{"compound": "M-phase (P21/c) Hf0.5Zr0.5O2 (001) film with 6 layers of metal ions and vacuum on both sides", "system": "Hf and Zr in alternate planes, 2×1 cell, bare, doped with 1 La for Hf and 1 F for O per 53 Å² cell, dopants in the middle layers", "method": "r2SCAN+rVV10", "remark": "not checked against measurements", "solution energy (taking up hexagonal La2O3 and HF and giving off monoclinic HfO2 and H2O) [eV per La]": -0.613}